PBE0 gives KNaFeF4 in Amm2, #38 (remark: doubtful: the run may have ended in a false, metastable or unconverged electronic or spin state) a maximum site-projected spin moment of 3.389 Bohr magnetons.
PBE+U gives Rb5GdMo4O16 in P2/m, #10 a maximum site-projected spin moment of 6.840 Bohr magnetons.
revPBE predicts that YFeO3 in R3c, #161 has a maximum site-projected spin moment of 3.715 Bohr magnetons.
rSCAN predicts that rutile FeF2 has a maximum site-projected spin moment of 3.427 Bohr magnetons. Experiment gives it an ordered moment of 4 μB (for Fe, 23 K).
PBE+U predicts that Cs2FeGe2O6 in C2221, #20 has a maximum site-projected spin moment of 3.710 Bohr magnetons.
LAK predicts that Cs2CuF4 in I4/mmm has a maximum site-projected spin moment of 0.799 Bohr magnetons.
GGA-PBE gives Cr6Ni16Ge7 in I-42m, #121 a maximum site-projected spin moment of 3.140 Bohr magnetons.
rSCAN predicts that NaMn2InTe4 in I-42m has a maximum site-projected spin moment of 4.310 Bohr magnetons.